Calculations on CaNiV3O10 in P-1 with PBE+U yield a cell length a of 6.192 Å, a b-axis lattice constant of 7.352 Å and a lattice parameter c of 9.025 Å. With DFT-PBE, we obtain for GaAl4BN6 in P3m1 a cell length a of 3.070 Å, a lattice parameter c of 14.84 Å, a crystallographic density Dx of 3.735 g/cm3 and a mean nearest-neighbour (NN) spacing of 1.821 Å.